Computed values

* monoclinic ordered Ta0.5Nb2.5C2 (space group C2/m): Ziman's formula (on r²SCAN's electron-phonon coupling, with PBEsol's spin-orbit correction) phonon-limited TCR at room temperature (r2SCAN, including any SOC correction) 0.424 % per K
* monoclinic V3O7 (space group C2/c): r²SCAN+U shear modulus 50 GPa, modulus of elasticity 125 GPa
* Tl2Mn3S6 (space group C2/m), (001) surface: r2SCAN electron work function 3.7 eV
* monoclinic Ga5As3Te3 (space group Cm), temperature: 300: r2SCAN κL,c(300 K) from DFT (r2SCAN) + phonon BTE 8.55 W m-1 K-1
* tetragonal Ca2AlO3Br (space group P4/nmm), wavelength: 150, thickness: 2000, diameter: 50, bias: 3, gap: HSE06, bands: semilocal: a photodiode's simulation (drift-diffusion, with HSE06's gap and AMSET on r²SCAN's bands) photodiode 3 dB bandwidth 1.14 GHz, quantum efficiency η at λ = 150 nm 100 %, η × f_3dB 1.14 GHz, photodiode saturation current density 106.3 A/cm²
* tetragonal Al11S16 (space group P-4m2), (001) surface plane: r2SCAN electron work function 3.6 eV
* chalcopyrite BeGeAs2: ensemble Monte Carlo (on r²SCAN's valleys corrected by HSE06) electron drift velocity at 100 kV/cm 0.69 10⁷ cm/s
* cubic Ni2MnSi (space group Fm-3m): r2SCAN shear modulus 41 GPa, modulus of elasticity 115 GPa
* CaNiIn4 (space group Cmcm): phonons alone in r²SCAN, at 300 K conduction-electron mean free path at room temperature calculated with r2SCAN plus any correction for spin-orbit interaction 12.1 nm, intrinsic (phonon-limited) resistivity ρe-ph at room temperature (r²SCAN plus SOC correction, if any) 13.91 μΩ cm
* scheelite-type YVO4, (114) surface plane: r2SCAN surface formation energy 1.0 J m⁻²
* tetragonal TiNi7 (space group P4/mmm): r2SCAN net magnetic moment μ 0.4 μB/atom
* full-Heusler Co2MnAl: r2SCAN net magnetic moment μ 1.0 μB/atom; vs experiment: saturation moment per atom 1.01 μB (L2_1 Heusler)
* orthorhombic Ba2Si5N8 (space group Pmn21): HSE06 calculated smallest direct gap 4.13 eV, calculated energy gap including spin-orbit interaction 4.13 eV; vs experiment: optical gap 4.0 eV (reflection spectrum), optical gap 3.98 eV (approximate)
* rhombohedral ZnAlSbTe (space group R3m): G0W0 with spin-orbit coupling calculated electronic band gap 2.1 eV
* tetragonal Sr2Ca2P2O (space group I4/mmm): r2SCAN bulk modulus B 61 GPa
* GeAsN3 (space group P21): HSE06 largest principal value of the lattice thermal conductivity tensor at room temperature (HSE06, phonon BTE) 50.38 W m-1 K-1
* CaGa2Te4 (space group Cccm): r2SCAN net magnetic moment μ 0.0 μB/atom
* LiZr2Rh3 (space group P-3m1): r2SCAN net magnetic moment μ 0.0 μB/atom
* Cu2HgSiSe3S (space group Cm): a fit to the RPA's screening (on r²SCAN's bands) range-separation parameter of the model dielectric function 1.23 Å⁻¹
* orthorhombic ZrTiPd (space group Amm2), (100) surface plane: r2SCAN surface formation energy 1.8 J m⁻²
* triclinic Ba10Bi7Nb3O30 (space group P-1), (211) surface plane: r²SCAN+rVV10 ionization energy 5.5 eV
* hexagonal YGa3 (space group P63/mmc), (20-21) surface plane: r2SCAN electron work function 4.0 eV
* tetragonal Cu2BeSiTe4 (space group I-42m): r²SCAN+rVV10 lattice thermal conductivity along the a axis at room temperature from the Boltzmann transport equation with r2SCAN 15.83 W m-1 K-1, lattice thermal conductivity along the b axis at room temperature (BTE, r2SCAN) 15.83 W m-1 K-1, κL,c(300 K) from DFT (r2SCAN) + phonon BTE 12.27 W m-1 K-1, MFP below which phonons contribute 50% of κ_lat at room temperature (r²SCAN, BTE) 178.8 nm, average lattice thermal conductivity κL at room temperature without isotope scattering (Boltzmann transport equation, r2SCAN) 15.21 W m-1 K-1, four-phonon scattering fraction for heat-carrying modes at room temperature from the Boltzmann transport equation with r2SCAN 14.6 %
* tetragonal KTbTe4 (space group P4/nbm): r2SCAN (remark: 4f levels left out) calculated electronic band gap 0.4 eV